First-principles data

thallium(I) tetrafluoroborate (TlBF4) (#62) | r²SCAN+rVV10 | energy gain upon hole self-trapping 1.532 eV | position of the hole polaron level relative to the valence band edge 3.45 eV
CuCdAlTe3 (#122) | r²SCAN+rVV10 (remark: no self-trapped carrier was found) | energy gain upon hole self-trapping 0.00 eV